Computed values

Compound & Space group & Functional & Distance from bismuth to the closest atom in its first coordination shell [Å] & Largest Bi–ligand distance in the first coordination shell [Å] \\
\hline
monoclinic Bi1 Na2 Se1 Te3 Y1 & Pm, monoclinic & r2SCAN & 3.030 & 3.139 \\
monoclinic Bi1 Sb1 Se1 Te2 & P2/m, monoclinic & r2SCAN+D3(BJ) & 3.043 & 3.058 \\